Calculated properties

* Al(acac)(CH$_3$)$_2$ on the Al/Ru-terminated RuAl(110) surface, acac: acetylacetonate: rev-vdW-DF2 shortest Al–Ru bond length between adsorbate and surface 2.57 Å, minimum Al(ads)-Al(surf) bond distance 2.73 Å, shortest C–Ru bond length between adsorbate and surface 2.11 Å, shortest O–Al bond length between adsorbate and surface 1.94 Å, shortest O–Ru bond length between adsorbate and surface 2.21 Å, longest aluminum-carbon bond length in the adsorbate 2.18 Å